DFT results

| Crystal | Method | ET − ES of the attacking species [kJ/mol] |
|---|---|---|
| SiF₂ insertion into H₃Si-GeH₃ | ωB97M-V (Psi4, def2-TZVPD, basis: jun-cc-pV(T+d)Z) | 338.14 |
| SiH(OH) insertion into H₃Si-SiH₃ | HSE06 (Psi4) | 140.61 |
| B(OH) insertion into H₃C-SiH₃ | CCSD(T) (PySCF, basis: def2-TZVPD) | 292.60 |
| BCl insertion into H₃C-SiH₃ | CCSD(T) (Psi4, basis: def2-TZVPD) | 241.91 |
| the insertion of CF(OH) into H3C-SiH3 | MP2 (PySCF) | 230.57 |
| the insertion of SiCl2 into H3Si-SiH3 | MP2 (PySCF, basis: jun-cc-pV(Q+d)Z) | 215.98 |
| InCl insertion into H₃Si-SiH₃ | MP2 (PySCF, basis: jun-cc-pV(Q+d)Z) | 347.29 |
| InH insertion into H₃Si-SiH₃ | CCSD(T) (Psi4, basis: cc-pV(Q+d)Z) | 192.78 |